- W(110) (clean surface), reaction Mo(NMe2)4 → C8H23MoN4* + H* (by C-H scission; Mo(NMe2)4 = tetrakis(dimethylamido)molybdenum) at a full inhibitor layer of acetylacetone (enol) (bound by Hacac → C5H7O2* + ½ H2; 2.7 per nm²), surface cell area 1.48 nm²: r²SCAN+rVV10 QTAIM charge of the reacting W atom at the transition state 0.17 e, QTAIM charge of the reacting C atom at the transition state 0.45 e, QTAIM charge of the reacting H atom at the transition state -0.27 e